Simulation summary

Mg5Rh2 intermetallic (space group P6_3/mmc, No. 194) by DFT-r2SCAN → ρλ product along the least favorable axis 27.7 ×10⁻¹⁶ Ω m²